Computed values

| Crystal | Symmetry | Functional | avg. Im ε_inter for λ from 800 to 2500 nm |
|---|---|---|---|
| InPt2Zr | P63/mmc | r2SCAN meta-GGA | 16 |
| FeHf2Pt | P4/mmm | r2SCAN meta-GGA | 25 |
| Ge2MnSc2 | P4/mbm | r2SCAN meta-GGA | 26 |
| Ge3MoPt2 | Pmc21 | r2SCAN meta-GGA | 16 |
| Zr2GaP | P21/m | r2SCAN meta-GGA | 36 |
| MoO6V2 | P42/mnm | r²SCAN+U | 4.9 |
| Ga3HfZr5 | P63/mcm | r2SCAN meta-GGA | 23 |
| B4MoSc | Immm | r2SCAN meta-GGA | 21 |
| GeIrY | P4/nmm | r2SCAN meta-GGA | 27 |
| BiMg4NSb | Cmcm | r2SCAN meta-GGA | 16 |
| Cu2Sn3Y2 | Cmcm | r2SCAN meta-GGA | 29 |
| AcCu2GeSi | I4mm | r2SCAN meta-GGA | 17 |